First-principles data

O at the (10-11)[1-210] symmetric tilt grain boundary in hcp Ti, one solute atom per 0.78 nm² by RPBE (remark: the same calculation in r2SCAN missed its lab check) -> segregation energy from an interstitial site in bulk Ti (negative if bound) (most stable site) -0.04 eV